DFT results

missing O atom near the interface of an Al2O3 film on Al0.25Ga0.75N(0001), depth 2.9 Å in a-Al2O3 from interface 2 with the N face (000-1) of Al0.25Ga0.75N, site with 3 Al neighbours, EF = EV(Al0.25Ga0.75N), referenced to isolated O2 molecules / HISS (remark: one site in one model; not checked against measurements) / formation energy of the +1 charge state: 4.14 eV / formation energy of the 0 charge state: 6.19 eV
beta-silicon nitride, Sb incorporated on the Si sublattice (Sb_Si), direction-averaged, q = +1, n_def = 1e20 cm⁻³, carrier-phonon scattering not included / r²SCAN + T-matrix and Boltzmann transport (remark: this method missed its lab check on dopants that give free carriers; the defect's scattering is probably a little low; may not be converged in the phonon mesh; this method makes the pure crystal's conductivity far too high) / lattice thermal conductivity κL at 300 K for a boundary mean free path of 20 nm: 17.3 W/m·K / lattice thermal conductivity κL at 300 K for a boundary mean free path of 100 nm: 30.5 W/m·K / lattice thermal conductivity κL at 300 K for a boundary mean free path of 1000 nm: 46.1 W/m·K
polar orthorhombic (Pca21) ZrO2 with Ca on 3.12% of the cation sites and compensating vacancies on 1.56% of the O sites, (111) film at +2% biaxial strain, one quasi-random Zr31CaO63 cell, uniform polarization reversal with the polar and spacer layers swapping roles / r²SCAN+rVV10 / mean anion travel with respect to the cation sublattice: 0.492 Å / average dynamical charge per anion along the switching path: -1.97 e
low quartz (silica), P–Hf defect pair (P_Si–Hf_Si), charge +1, C1 symmetry, atom: the defect's P, with 4 O as neighbours / r2SCAN / Einstein wavenumber ν̃_E in the stiffest direction with the remaining atoms held fixed: 792 1/cm / Einstein wavenumber along the intermediate principal axis (all other atoms fixed): 753 1/cm / single-atom vibrational frequency in the softest direction with all other atoms frozen: 743 1/cm
interstitial C near the interface of SiO2 on the polar faces of 4H-SiC, 0.6 Å into the amorphous SiO2 from interface 2, the C face, (000-1), of 4H-SiC against SiO2, bonded to 1 C + 2 O at charge +2, bonded to 1 C + 1 H + 1 O + 1 Si at charge -2 / TASK (remark: one site in one model; includes a wider rearrangement of the stack; the same calculation in HSE06 missed its lab check) / defect effective U parameter centered on charge state +1: -0.24 eV / defect effective U parameter centered on charge state 0: 3.52 eV
CCCCC* fragmentation step giving CCC* + C2* on an Rh(111) slab / rev-vdW-DF2 / stretched C–C distance of the dissociating bond in the transition state: 2.01 Å / TS imaginary mode frequency with a frozen slab (absolute value): 287 1/cm / Bader charge on the adsorbate in the transition state (net): -1.24 e / zero-point energy correction to the forward activation energy: -0.04 eV
alpha-alumina (R-3c), O–O defect pair (O_i–O_i), charge -1, spin 1/2, about C1 symmetry, nucleus: O with 3 Al at 1.85 to 1.91 Å and 1 O at 1.90 Å, part of the defect and with the most spin / HSE06 (remark: this charge is never the stable one) / smallest-magnitude principal value of the ¹⁷O hyperfine tensor: 40.7 MHz / intermediate-magnitude principal value of the ¹⁷O hyperfine tensor: 40.7 MHz / oxygen-17 hyperfine interaction tensor eigenvalue farthest from zero: -209 MHz / core-polarisation term of the isotropic ¹⁷O HFCC: 70.6 MHz
H interstitial near where Al2O3 meets the (0001) face of GaN, 1.3 Å from interface 1 on the GaN side, Ga-polar GaN(0001)/Al2O3, bound to 1 N in the +1 charge state and 1 Ga in the -1 state / HISS (remark: one site in one model; shallow levels aren't counted; its depth differs with its charge) / q(EF = E_VBM), GaN: 1 e / thermodynamically stable charge state at EF = E_CBM in GaN: -1 e